We ran r²SCAN with HSE06 band edges on Li on Mg's site in hexagonal RbMgF3 [P63/mmc] (site 4f at 1/3 2/3 0.65) (remark: further charges may be stable) and found that its unpaired electrons (charge 0) is 1 and its unpaired electrons (charge -1) is 0.00.

When the (Ge_Si + Be_Si) complex in 4H-silicon carbide is calculated with DFT (r2SCAN), the transition level above valence band (0/-1) is 0.17 eV and the transition level above valence band (-1/-2) is 0.83 eV.